Within r²SCAN, triclinic Ba$_{2}$NiAlN$_{3}$ [P-1] is found to have a theoretical band gap of 0.2 eV.